{"formula": "amorphous Ga-Zn-O with Ga:Zn = 5:1", "case": "Ga atom (bonded to 5 O; 3.70 Å from the defect) at interstitial H (charge -1; as H on metal; nearest metals Ga at 1.5 Å, Zn at 2.0 Å, Ga at 3.0 Å, Ga at 3.3 Å and Ga at 3.3 Å)", "xc": "DFT-r2SCAN", "remark": "such values missed their lab check; a learned potential made the glass; usually not the lowest form at this charge; includes a lasting rearrangement of the glass; the sign means little, as η is near 1", "⁷¹Ga quadrupolar coupling constant C_Q [MHz]": 8.6, "electric field gradient asymmetry parameter": 0.99}
{"formula": "Au", "sg": "Fm-3m", "case": "Be migration by the vacancy mechanism, on Au's site, paired with a vacancy of Au", "xc": "DFT-r2SCAN", "remark": "not checked against measurements", "migration barrier in all three dimensions [eV]": 0.16, "E_saddle,max (solute hops) − E_min (solute–vacancy pair) [eV]": 0.16, "solute–vacancy binding energy (positive = attractive) [eV]": 0.14}